Q: What does DFT-r2SCAN give for AcCdInO4 (space group Pmc21)?
A: The magnetization M is 0.00 μB/atom.